Relaxed structures from a DFT study of a Ge dangling bond (backed by two Ge and one O) near the interface of Al2O3 on Ge(001)

They can include metastable forms and reference structures, such as a clean host or a free molecule. Learned potentials proposed many of the starting structures, and made any amorphous part.

A reaction's end (Al52Ge96H6NO90, net moment 1 μB), relaxed in r2SCAN:
245
Lattice="11.3521 0 0 0 11.3521 0 0.9681 0.4424 29.8057" pbc="T T T"
O 8.531 8.686 0.077
Ge 2.02 1.919 0.549
Ge 4.381 4.188 0.472
Ge 5.649 10.773 0.483
Ge 7.75 1.454 0.571
Ge 10.588 4.885 0.705
Ge 1.08 6.536 0.797
Ge 7.481 7.363 0.802
Ge 9.878 9.665 0.87
H 5.839 0.254 1.784
Ge 5.992 2.84 1.81
Ge 0.267 3.046 1.911
Ge 5.821 8.714 1.882
Ge 3.052 5.699 1.954
Ge 3.109 0.254 2.053
Ge 8.838 5.794 2.107
Ge 0.207 8.43 2.098
Ge 8.823 0.053 2.208
Ge 7.28 4.355 3.326
Ge 4.399 7.254 3.307
Ge 10.279 1.571 3.421
Ge 1.594 10.09 3.354
Ge 4.576 1.595 3.461
Ge 1.705 4.312 3.477
Ge 7.291 9.991 3.484
Ge 10.136 7.204 3.631
Ge 5.893 5.841 4.743
Ge 8.747 2.967 4.783
Ge 3.03 8.67 4.784
Ge 0.262 0.14 4.877
Ge 5.933 0.125 4.866
Ge 3.117 2.953 4.9
Ge 0.271 5.746 4.891
Ge 8.717 8.648 4.954
Ge 4.514 4.435 6.249
Ge 4.487 10.05 6.231
Ge 1.707 1.52 6.304
Ge 7.361 1.546 6.261
Ge 10.171 4.347 6.257
Ge 1.657 7.232 6.26
Ge 7.302 7.185 6.282
Ge 10.16 10.094 6.3
Ge 8.76 0.151 7.717
Ge 11.593 2.946 7.678
Ge 5.933 2.989 7.654
Ge 3.09 5.827 7.678
Ge 8.766 5.779 7.67
Ge 5.896 8.642 7.667
Ge 11.581 8.643 7.678
Ge 3.115 11.448 7.697
Ge 4.527 1.548 9.098
Ge 10.192 1.554 9.123
Ge 1.662 4.389 9.09
Ge 7.367 4.369 9.089
Ge 4.495 7.24 9.095
Ge 10.165 7.212 9.111
Ge 1.664 10.052 9.08
Ge 7.325 10.06 9.102
Ge 5.96 0.158 10.544
Ge 3.053 2.93 10.506
Ge 8.767 2.961 10.53
Ge 5.951 5.82 10.453
Ge 11.609 5.807 10.536
Ge 3.06 8.641 10.494
Ge 8.743 8.641 10.527
Ge 11.634 11.486 10.494
Ge 4.525 4.389 11.808
Ge 10.213 4.341 11.945
Ge 7.311 7.206 11.947
Ge 4.466 10.077 11.872
Ge 10.191 10.107 11.878
Ge 1.647 1.516 11.998
Ge 7.401 1.557 12.008
Ge 1.663 7.267 11.963
Ge 3.142 5.774 13.241
Ge 5.903 3.042 13.296
Ge 8.791 5.776 13.315
Ge 5.834 8.667 13.293
Ge 11.592 8.763 13.344
Ge 3.103 11.431 13.389
Ge 8.916 11.51 13.409
Ge 11.519 2.862 13.451
Ge 1.773 4.31 14.627
Ge 7.319 10.086 14.596
Ge 4.625 1.49 14.711
Ge 4.443 7.202 14.741
Ge 10.162 7.3 14.671
Ge 7.423 4.317 14.765
Ge 1.61 10.151 14.912
Ge 10.098 1.619 15.144
Ge 11.736 5.878 15.819
Ge 6.421 0.493 15.974
Ge 6.235 6.056 15.972
Ge 8.535 8.576 16.012
Ge 3.089 2.793 16.085
Ge 2.753 8.359 16.141
Ge 7.912 2.469 16.366
Ge 0.548 0.439 16.558
O 7.444 7.236 16.659
O 1.466 7.06 16.811
H 11.015 5.187 16.989
O 1.752 1.909 17.074
O 6.365 3.135 17.367
O 9.09 9.501 17.359
H 5.903 11.527 17.365
O 3.568 9.119 17.453
O 3.569 3.549 17.627
O 5.755 5.848 17.703
O 8.692 2.32 18.05
O 11.701 10.998 18.078
O 6.468 9.156 18.176
Al 5.237 4.223 18.38
Al 6.591 7.347 18.523
Al 1.83 3.146 18.554
Al 0.978 6.755 18.573
Al 4.774 9.175 18.669
O 1.677 5.087 18.793
Al 7.042 2.413 18.975
O 11.4 3.057 18.968
Al 8.341 9.371 18.969
O 5.768 1.28 19.214
O 1.264 8.319 19.185
O 10.738 6.202 19.314
O 8.13 7.574 19.37
Al 11.691 9.775 19.373
Al 9.857 2.215 19.526
O 5.056 7.678 19.56
O 6.606 3.962 19.713
O 4.358 4.77 19.815
O 10.053 9.16 19.814
O 4.449 10.392 19.909
Al 11.19 4.576 20.022
O 7.701 10.652 20.033
O 2.487 3.009 20.204
Al 6.017 11.288 20.203
O 8.097 1.887 20.347
Al 2.7 4.925 20.316
Al 9.773 7.432 20.306
O 10.251 0.69 20.54
O 9.763 3.734 20.676
O 1.351 10.692 20.684
Al 5.621 4.422 21.119
O 2.953 6.575 21.061
Al 3.091 10.47 21.073
Al 4.523 7.493 21.249
O 1.053 4.974 21.269
Al 8.533 11.661 21.345
Al 11.609 0.44 21.637
Al 8.408 3.113 21.608
O 5.648 6.12 21.687
O 11.159 7.39 21.692
Al 2.726 2.381 21.845
O 8.769 6.967 21.799
Al 1.391 6.632 21.896
O 3.448 0.647 22
O 4.583 3.282 22.043
O 3.514 8.987 21.991
O 6.269 11.522 21.976
O 6.246 8.51 22.104
O 0.961 1.899 22.292
O 7.261 4.204 22.337
Al 7.068 6.973 22.271
O 8.819 1.664 22.575
O 8.498 10.339 22.678
Al 4.91 0.598 23.042
Al 10.036 7.11 23.031
Al 6.764 9.863 23.109
O 11.262 10.891 23.142
O 2.585 3.245 23.46
O 1.715 6.75 23.558
Al 3.858 9.06 23.748
Al 4.3 3.455 23.79
O 7.388 6.434 23.941
O 5.115 10.378 23.856
Al 0.904 2.696 24.015
Al 9.754 10.255 23.981
Al 7.112 4.577 24.094
O 10.396 5.793 24.205
O 9.991 8.453 24.163
O 4.843 1.826 24.297
Al 8.877 1.821 24.289
O 10.303 2.898 24.422
O 4.443 7.589 24.372
O 5.307 4.758 24.523
Al 1.056 10.904 24.532
O 7.385 2.75 24.587
O 2.599 10.016 24.627
Al 12.149 5.938 24.692
O 7.143 9.118 24.838
O 1.349 1.228 24.998
O 9.022 11.566 25.021
O 0.92 4.253 25.13
Al 9.937 4.42 25.362
Al 4.909 6.336 25.428
Al 7.647 7.461 25.36
O 11.229 10.047 25.555
O 8.161 4.719 25.661
Al 10.725 8.238 25.916
Al 5.197 1.468 26.028
O 12.041 6.975 26.124
O 6.603 11.737 26.218
Al 7.329 3.243 26.335
Al 6.45 9.977 26.285
O 9.056 7.612 26.392
Al 3.259 10.151 26.354
O 3.74 0.585 26.45
O 6.346 6.879 26.459
O 2.823 3.109 26.62
Al 2.142 1.457 26.695
O 3.793 5.883 26.725
Al 8.417 11.694 26.815
O 5.693 2.945 26.85
Al 0.951 3.878 26.903
O 2.786 8.507 26.942
O 8.543 2.18 26.96
O 10.491 4.102 27.003
O 4.901 9.618 26.961
O 1.693 10.983 27.194
Al 2.169 6.843 27.264
O 7.939 9.939 27.34
O 11.98 2.203 27.377
Al 11.277 10.548 27.396
O 10.067 0.426 27.518
Al 3.488 4.345 27.622
O 10.717 8.888 27.63
Al 10.221 2.308 27.701
O 1.803 5.095 27.862
Al 8.995 8.623 27.935
Al 6.387 6.812 28.265
Al 3.928 8.642 28.405
H 5.657 1.23 28.612
O 6.16 5.176 28.836
O 8.022 7.39 28.874
O 2.471 1.388 29.011
O 2.561 7.368 28.971
Al 2.092 11.05 28.969
H 4.576 11.347 29.028
H 10.973 5.102 29.131
O 5.288 7.826 29.069
O 7.97 0.601 29.346
O 11.756 10.72 29.285
N 5.274 0.657 29.361
O 9.902 2.695 29.411
O 3.934 3.726 29.385
O 3.35 10.001 29.356

A reaction's end (Al52Ge96H6NO90, net moment 1 μB), relaxed in r2SCAN:
245
Lattice="11.3521 0 0 0 11.3521 0 0.9681 0.4424 29.8057" pbc="T T T"
O 8.532 8.792 0.077
O 6.541 0.183 0.173
Ge 4.412 4.275 0.471
Ge 2.09 2.057 0.589
Ge 5.025 10.744 0.72
Ge 7.597 1.487 0.823
Ge 10.569 4.897 0.777
Ge 1.058 6.55 0.845
Ge 7.481 7.479 0.815
Ge 9.885 9.744 0.896
Ge 0.264 3.042 1.944
Ge 5.977 2.984 1.94
Ge 3.065 5.737 1.978
Ge 5.8 8.751 1.975
Ge 3.267 0.426 2.081
Ge 8.831 5.888 2.131
Ge 0.234 8.496 2.105
Ge 8.854 0.097 2.292
Ge 1.736 10.126 3.318
Ge 7.332 4.443 3.407
Ge 4.435 7.25 3.374
Ge 10.327 1.589 3.495
Ge 1.734 4.32 3.49
Ge 7.305 10.037 3.537
Ge 4.653 1.687 3.593
Ge 10.174 7.265 3.652
Ge 8.78 2.994 4.824
Ge 5.924 5.872 4.82
Ge 3.063 8.672 4.818
Ge 0.372 0.149 4.867
Ge 5.974 0.156 4.947
Ge 0.297 5.773 4.899
Ge 3.145 3.006 4.969
Ge 8.742 8.682 4.987
Ge 1.745 1.546 6.348
Ge 7.408 1.585 6.319
Ge 10.202 4.381 6.285
Ge 4.547 4.468 6.314
Ge 1.684 7.249 6.291
Ge 7.334 7.226 6.332
Ge 4.507 10.066 6.271
Ge 10.226 10.128 6.295
Ge 3.143 0.115 7.738
Ge 8.819 0.17 7.73
Ge 0.266 2.972 7.706
Ge 5.951 3.002 7.7
Ge 3.109 5.846 7.717
Ge 8.792 5.802 7.703
Ge 5.922 8.672 7.71
Ge 11.6 8.654 7.694
Ge 4.554 1.561 9.14
Ge 1.691 4.404 9.124
Ge 7.389 4.388 9.118
Ge 10.192 7.231 9.139
Ge 4.518 7.259 9.124
Ge 1.681 10.063 9.101
Ge 7.37 10.086 9.121
Ge 10.226 1.574 9.151
Ge 3.066 2.932 10.531
Ge 5.968 5.833 10.478
Ge 8.761 8.649 10.546
Ge 3.077 8.653 10.514
Ge 11.658 11.498 10.518
Ge 5.993 0.168 10.565
Ge 8.787 2.973 10.55
Ge 11.63 5.817 10.557
Ge 4.541 4.395 11.824
Ge 4.49 10.087 11.884
Ge 10.209 10.114 11.892
Ge 1.668 1.524 12.026
Ge 7.423 1.567 12.029
Ge 10.233 4.351 11.961
Ge 7.329 7.218 11.967
Ge 1.682 7.276 11.982
Ge 5.916 3.046 13.308
Ge 3.155 5.776 13.257
Ge 8.804 5.778 13.322
Ge 5.844 8.668 13.305
Ge 11.605 8.767 13.356
Ge 3.12 11.431 13.4
Ge 8.93 11.508 13.424
Ge 11.526 2.864 13.463
Ge 1.78 4.31 14.635
Ge 7.33 10.085 14.606
Ge 4.639 1.49 14.719
Ge 10.176 7.297 14.675
Ge 7.441 4.317 14.772
Ge 4.457 7.204 14.753
Ge 1.63 10.149 14.919
Ge 10.116 1.613 15.15
Ge 11.738 5.87 15.827
Ge 6.433 0.494 15.978
Ge 6.247 6.051 15.972
Ge 8.548 8.567 16.012
Ge 3.093 2.786 16.082
Ge 2.759 8.35 16.145
Ge 7.945 2.457 16.342
Ge 0.558 0.428 16.555
O 7.456 7.229 16.668
O 1.467 7.054 16.821
H 11.016 5.184 16.999
O 1.762 1.896 17.076
O 6.363 3.135 17.363
O 9.109 9.481 17.365
H 5.909 11.509 17.361
O 3.564 9.116 17.462
O 3.566 3.547 17.628
O 5.764 5.842 17.703
O 8.702 2.332 18.035
O 11.7 10.994 18.08
O 6.477 9.148 18.178
Al 5.239 4.216 18.366
Al 1.841 3.136 18.546
Al 6.602 7.337 18.515
Al 0.984 6.755 18.576
Al 4.782 9.164 18.661
O 1.674 5.083 18.803
Al 7.042 2.416 18.948
O 11.411 3.053 18.959
Al 8.346 9.359 18.963
O 5.758 1.299 19.226
O 1.271 8.316 19.196
O 10.745 6.204 19.322
O 8.134 7.567 19.381
Al 11.694 9.769 19.366
Al 9.867 2.221 19.499
O 5.06 7.668 19.552
O 6.622 3.957 19.721
O 4.364 4.769 19.801
O 10.058 9.158 19.827
O 4.457 10.386 19.899
Al 11.205 4.574 20.011
O 7.706 10.656 20.008
O 2.488 3 20.202
Al 6.021 11.287 20.178
O 8.107 1.878 20.309
Al 2.708 4.915 20.313
Al 9.781 7.429 20.311
O 10.269 0.695 20.524
O 9.763 3.739 20.652
O 1.36 10.692 20.674
Al 5.616 4.425 21.105
O 2.961 6.563 21.07
Al 3.096 10.467 21.057
Al 4.529 7.487 21.237
O 1.059 4.954 21.276
Al 8.559 11.666 21.295
Al 11.625 0.439 21.621
Al 8.388 3.123 21.557
O 5.649 6.115 21.688
O 11.176 7.375 21.71
Al 2.722 2.389 21.849
O 8.78 6.968 21.809
Al 1.402 6.603 21.912
O 3.446 0.645 21.993
O 4.546 3.314 22.031
O 3.519 8.988 21.987
O 6.263 11.497 21.959
O 6.245 8.498 22.078
O 0.966 1.89 22.305
O 7.252 4.196 22.332
Al 7.074 6.963 22.264
O 8.809 1.672 22.528
O 8.513 10.335 22.622
Al 4.91 0.588 23.02
Al 10.048 7.099 23.039
Al 6.772 9.867 23.045
O 11.284 10.88 23.128
O 2.569 3.251 23.484
O 1.737 6.691 23.576
Al 3.865 9.065 23.739
Al 4.289 3.479 23.776
O 7.398 6.419 23.937
Al 9.763 10.238 23.909
O 5.132 10.374 23.854
Al 0.892 2.692 24.024
Al 7.12 4.569 24.09
O 4.843 1.842 24.245
Al 8.883 1.829 24.23
O 10.391 5.789 24.225
O 10.023 8.46 24.158
O 10.306 2.887 24.399
O 4.451 7.608 24.39
O 5.308 4.763 24.527
Al 1.058 10.906 24.531
O 7.4 2.744 24.573
O 2.605 10.018 24.628
Al 12.141 5.925 24.715
O 7.182 9.094 24.765
O 9.07 11.564 24.946
O 1.319 1.23 25.033
O 0.861 4.237 25.181
Al 7.669 7.446 25.349
Al 9.96 4.389 25.377
Al 4.912 6.343 25.434
O 11.271 10.053 25.587
O 8.176 4.701 25.665
Al 10.737 8.267 25.926
Al 5.208 1.47 25.953
O 12.037 6.993 26.126
O 6.614 11.724 26.078
Al 6.458 9.965 26.154
Al 7.342 3.223 26.328
O 3.744 0.599 26.405
O 9.062 7.652 26.393
Al 3.26 10.149 26.351
O 6.356 6.897 26.454
O 2.773 3.108 26.647
Al 2.135 1.448 26.709
O 3.772 5.893 26.716
Al 8.448 11.662 26.67
O 5.703 2.915 26.817
O 4.928 9.66 26.919
O 8.507 2.113 26.963
Al 0.912 3.831 26.96
O 10.45 4.014 27.04
O 2.798 8.511 26.97
O 1.738 10.991 27.247
Al 2.141 6.841 27.267
O 7.92 9.977 27.278
Al 11.308 10.561 27.433
O 11.974 2.156 27.509
O 10.024 11.729 27.536
Al 3.443 4.372 27.613
O 10.729 8.905 27.653
Al 10.162 2.249 27.783
O 1.76 5.102 27.852
Al 8.994 8.69 27.929
H 5.241 10.81 28.082
Al 6.415 6.853 28.266
H 6.065 0.897 28.393
Al 3.835 8.584 28.483
N 5.362 11.604 28.747
H 4.456 0.731 28.782
O 6.288 5.226 28.879
O 8.015 7.496 28.883
O 2.517 7.342 28.988
O 5.263 7.829 29.044
Al 2.136 11.08 29.033
O 2.706 1.376 29.064
H 10.981 5.076 29.197
O 3.99 3.834 29.313
O 11.78 10.805 29.311
O 3.352 9.974 29.424
O 9.664 2.573 29.454

A reaction's end (Al52Ge96H6NO90, net moment 1 μB), relaxed in r2SCAN:
245
Lattice="11.3521 0 0 0 11.3521 0 0.9681 0.4424 29.8057" pbc="T T T"
O 8.535 8.693 0.076
Ge 2.011 1.932 0.55
Ge 4.384 4.194 0.47
Ge 5.67 10.772 0.486
Ge 7.756 1.463 0.567
Ge 10.591 4.895 0.701
Ge 1.084 6.543 0.794
Ge 7.488 7.368 0.801
Ge 9.884 9.67 0.869
H 5.858 0.256 1.785
Ge 5.998 2.847 1.807
Ge 0.262 3.057 1.911
Ge 5.83 8.716 1.887
Ge 3.116 0.265 2.034
Ge 3.055 5.704 1.952
Ge 8.844 5.801 2.106
Ge 0.213 8.437 2.098
Ge 8.826 0.058 2.205
Ge 7.284 4.362 3.323
Ge 4.401 7.258 3.307
Ge 1.601 10.102 3.348
Ge 10.28 1.577 3.421
Ge 4.582 1.599 3.454
Ge 1.708 4.317 3.475
Ge 7.298 9.996 3.485
Ge 10.142 7.21 3.63
Ge 5.896 5.847 4.741
Ge 8.748 2.973 4.782
Ge 3.031 8.677 4.781
Ge 0.265 0.145 4.874
Ge 5.936 0.129 4.863
Ge 3.121 2.955 4.895
Ge 0.275 5.751 4.89
Ge 8.723 8.652 4.954
Ge 4.516 4.438 6.245
Ge 4.49 10.055 6.229
Ge 1.71 1.525 6.301
Ge 7.363 1.551 6.259
Ge 10.174 4.352 6.256
Ge 1.66 7.238 6.258
Ge 7.305 7.19 6.28
Ge 10.165 10.1 6.299
Ge 8.763 0.157 7.715
Ge 5.935 2.993 7.653
Ge 11.596 2.951 7.676
Ge 3.093 5.831 7.675
Ge 8.769 5.783 7.669
Ge 5.899 8.646 7.665
Ge 11.584 8.648 7.677
Ge 3.118 11.453 7.694
Ge 4.529 1.552 9.097
Ge 10.196 1.559 9.12
Ge 1.665 4.394 9.088
Ge 7.37 4.372 9.087
Ge 4.498 7.244 9.092
Ge 10.168 7.217 9.109
Ge 1.667 10.056 9.078
Ge 7.329 10.065 9.101
Ge 5.963 0.163 10.542
Ge 3.056 2.934 10.504
Ge 8.77 2.966 10.528
Ge 5.954 5.825 10.451
Ge 11.613 5.812 10.534
Ge 3.064 8.646 10.492
Ge 8.746 8.645 10.525
Ge 11.637 11.491 10.492
Ge 4.529 4.393 11.806
Ge 10.217 4.346 11.943
Ge 7.314 7.21 11.946
Ge 4.47 10.082 11.87
Ge 10.195 10.112 11.877
Ge 1.651 1.521 11.996
Ge 7.405 1.561 12.006
Ge 1.666 7.272 11.962
Ge 3.146 5.779 13.24
Ge 5.907 3.046 13.294
Ge 8.795 5.781 13.313
Ge 5.838 8.672 13.291
Ge 11.596 8.768 13.342
Ge 11.522 2.867 13.449
Ge 3.107 11.436 13.386
Ge 8.92 11.515 13.408
Ge 1.777 4.315 14.625
Ge 7.323 10.092 14.594
Ge 4.628 1.495 14.71
Ge 4.447 7.207 14.74
Ge 10.166 7.305 14.669
Ge 7.427 4.322 14.763
Ge 1.614 10.157 14.91
Ge 10.101 1.625 15.143
Ge 11.74 5.883 15.817
Ge 6.425 0.498 15.972
Ge 6.239 6.062 15.97
Ge 8.539 8.582 16.011
Ge 3.093 2.799 16.084
Ge 2.757 8.364 16.14
Ge 7.916 2.474 16.364
Ge 0.551 0.444 16.557
O 7.448 7.241 16.657
O 1.47 7.065 16.809
H 11.019 5.193 16.987
O 1.756 1.915 17.072
O 6.369 3.14 17.366
O 9.094 9.506 17.357
H 5.904 11.531 17.362
O 3.572 9.124 17.452
O 3.574 3.555 17.626
O 5.76 5.854 17.701
O 8.696 2.325 18.049
O 11.705 11.003 18.076
O 6.471 9.161 18.175
Al 5.241 4.228 18.379
Al 6.595 7.352 18.522
Al 1.833 3.151 18.552
Al 0.982 6.76 18.572
Al 4.778 9.18 18.669
O 1.681 5.092 18.792
Al 7.045 2.418 18.974
O 11.404 3.062 18.967
Al 8.345 9.376 18.968
O 5.772 1.284 19.212
O 1.268 8.324 19.183
O 10.742 6.207 19.312
O 8.134 7.579 19.368
Al 11.694 9.78 19.372
Al 9.861 2.22 19.525
O 5.06 7.683 19.559
O 6.61 3.967 19.712
O 4.362 4.775 19.814
O 10.057 9.165 19.812
O 4.452 10.397 19.908
Al 11.194 4.581 20.021
O 7.705 10.657 20.032
O 2.491 3.014 20.203
Al 6.021 11.293 20.202
O 8.1 1.893 20.345
Al 2.704 4.93 20.315
Al 9.777 7.437 20.305
O 10.254 0.696 20.539
O 9.767 3.739 20.675
O 1.355 10.698 20.683
Al 5.625 4.427 21.118
O 2.957 6.58 21.059
Al 3.094 10.475 21.072
Al 4.527 7.498 21.248
O 1.056 4.979 21.268
Al 8.535 11.666 21.344
Al 11.612 0.445 21.635
Al 8.412 3.118 21.607
O 5.652 6.125 21.686
O 11.162 7.395 21.69
Al 2.729 2.385 21.843
O 8.773 6.971 21.797
Al 1.395 6.637 21.894
O 3.452 0.652 21.999
O 4.587 3.287 22.042
O 3.518 8.992 21.989
O 6.273 11.528 21.975
O 6.25 8.515 22.103
O 0.965 1.904 22.29
O 7.265 4.209 22.337
Al 7.072 6.978 22.27
O 8.821 1.669 22.574
O 8.502 10.345 22.677
Al 4.914 0.604 23.041
Al 10.039 7.115 23.03
Al 6.768 9.867 23.109
O 11.266 10.897 23.141
O 2.588 3.25 23.458
O 1.718 6.755 23.556
Al 3.862 9.065 23.746
Al 4.303 3.46 23.789
O 7.392 6.439 23.94
O 5.119 10.383 23.855
Al 0.908 2.702 24.013
Al 9.758 10.26 23.981
Al 7.115 4.582 24.093
O 10.399 5.798 24.203
O 9.994 8.458 24.161
O 4.847 1.831 24.297
Al 8.879 1.826 24.288
O 10.306 2.903 24.42
O 4.447 7.594 24.37
O 5.31 4.763 24.523
Al 1.06 10.909 24.53
O 7.388 2.755 24.587
O 2.603 10.022 24.625
Al 12.152 5.944 24.69
O 7.147 9.123 24.838
O 1.353 1.234 24.996
O 9.024 11.571 25.021
O 0.924 4.258 25.127
Al 9.94 4.425 25.36
Al 4.914 6.341 25.426
Al 7.652 7.466 25.359
O 11.232 10.052 25.553
O 8.165 4.724 25.66
Al 10.729 8.243 25.914
Al 5.201 1.473 26.028
O 12.044 6.98 26.123
O 6.606 0.391 26.219
Al 7.333 3.248 26.336
Al 6.454 9.982 26.284
O 3.744 0.59 26.45
O 9.06 7.617 26.391
Al 3.263 10.156 26.352
O 6.35 6.884 26.458
O 2.828 3.115 26.617
Al 2.147 1.462 26.692
O 3.798 5.888 26.723
Al 8.42 11.701 26.816
O 5.696 2.951 26.852
Al 0.956 3.883 26.9
O 2.79 8.512 26.938
O 8.546 2.187 26.961
O 10.496 4.107 27.001
O 4.905 9.623 26.959
O 1.697 10.989 27.192
Al 2.173 6.847 27.261
O 7.942 9.944 27.34
O 11.986 2.209 27.376
Al 11.28 10.554 27.394
O 10.072 0.433 27.515
Al 3.494 4.35 27.619
O 10.721 8.894 27.629
Al 10.226 2.314 27.699
O 1.808 5.099 27.86
Al 9 8.628 27.934
Al 6.391 6.818 28.264
Al 3.931 8.646 28.4
H 5.625 1.248 28.65
O 6.163 5.182 28.835
O 8.027 7.395 28.873
O 2.479 1.394 29.01
O 2.565 7.373 28.967
Al 2.095 11.057 28.966
H 10.976 5.109 29.127
O 5.293 7.833 29.067
H 4.574 11.328 29.058
O 7.974 0.613 29.337
O 11.76 10.727 29.283
N 5.271 0.643 29.388
O 9.91 2.702 29.409
O 3.936 3.734 29.383
O 3.352 10.006 29.35
